r2SCAN predicts that an O atom (bonded to 1 Ga and 3 Zn; to 4 Zn without the defect; 2.38 Å from the defect) at an O vacancy (charge 0; the missing O was bonded to 2 Ga and 1 Zn; nearest metals Ga at 1.6 Å, Ga at 1.6 Å, Zn at 2.9 Å, Zn at 3.4 Å and Zn at 3.4 Å) in amorphous GaZnO_x (Ga/Zn = 1/2) (remark: such values missed their lab check; a learned potential made the glass; includes a lasting rearrangement of the glass; the sign means little, as η is near 1) has a ¹⁷O quadrupole coupling C_Q (eQV_zz/h) of 2.12 MHz and an asymmetry parameter of the nuclear quadrupole interaction of 0.99.
RPBE on rescaled rev-vdW-DF2 geometries gives one substitutional boron atom on the molybdenum sublattice 1.7 Å below the hexagonal MoSi2(10-11) surface terminated by silicon (B relaxes off the site) (remark: the same calculation in rev-vdW-DF2 missed its lab check on pure metals; reference state: metastable, as the impurity lies lower away from the site) a ΔE_seg (this site minus the equivalent site at 4.6 Å depth) of -1.93 eV.
HSE06 predicts that an arsenic-for-silicon substitution adjacent to an arsenic-for-silicon substitution (As_Si–As_Si) in α-quartz SiO2 (P3_221, trigonal) (charge +1, spin 1/2, about C1 symmetry, nucleus: O with 1 Si at 1.64 Å and 1 As at 1.72 Å, 1.72 Å from the atom with the most spin) (remark: this charge is never the stable one) has a principal component of A(¹⁷O) with the smallest absolute value of -71.2 MHz, an oxygen-17 hyperfine interaction tensor eigenvalue with the middle absolute value of -71.9 MHz, a largest-magnitude principal value of the ¹⁷O hyperfine tensor of -96.5 MHz and a core-polarization contribution to the ¹⁷O isotropic hyperfine coupling constant of 4.51 MHz.
r2SCAN + T-matrix and Boltzmann transport gives a substitutional indium impurity (In_Ge) in diamond-cubic Ge (Fd-3m, cubic) (charge -1, no free-carrier scattering, 1e20 defects/cm³) (remark: this method missed its lab check on dopants that give free carriers) a κL at 200 K of 63.8 W/(m K), a κL at 400 K of 33.4 W/(m K) and a κL at 600 K of 22.7 W/(m K).
scalar-relativistic CCSD(T) gives an isolated pair of neutral Re and Hg atoms (lowest electronic state found, relative to the separate atoms) (remark: not checked against measurements; lacks spin-orbit coupling, which matters here; less sure, as one determinant describes the pair poorly) an E_int at R = 1.6 Å of 28.68 eV and an E_int at R = 1.8 Å of 13.57 eV.
PBEsol predicts that 1T-Ta2CS2 (r2SCAN structure) (remark: without dispersion, so weakly bound layers or chains may lie too far apart) has an a-axis ρ₀λ figure of merit in the constant-mean-free-path approximation of 14.1 ×10⁻¹⁶ Ω m², a (ρ₀λ)_c, constant mean free path of 386 ×10⁻¹⁶ Ω m² and a resistivity × mean free path (constant MFP, based on direction-averaged conductivity) of 20.8 ×10⁻¹⁶ Ω m².
r2SCAN molecular dynamics predicts that one impact of a neutral 35 eV Ar atom on fluorinated monoclinic HfO2(-111), with 18.3 F per nm² (incident along the normal, on a line that passes 1.14 Å from F 1.0 Å above the top and 1.30 Å from Hf 0.5 Å below the top, slab at 0 K, depths below the host's highest atom, negative above it) (remark: one trajectory, not a mean) has a nearest-neighbor distance dNN of the projectile at 29 fs of 1.98 Å, a nearest-neighbor distance dNN of the projectile at 39.8 fs of 2.01 Å, a nearest-neighbor distance dNN of the projectile at 78.3 fs of 2.33 Å, a nearest-neighbor distance dNN of the projectile at 107.6 fs of 2.49 Å, a nearest-neighbor distance dNN of the projectile at 121.3 fs of 2.88 Å and a nearest-neighbor distance dNN of the projectile at 148.2 fs of 3.53 Å.
r2SCAN+rVV10 predicts that S_Se in free-standing monolayer 1T-HfSe2 (remark: not checked against measurements) has a formation energy when neutral (from α-S and solid Se) of -0.41 eV.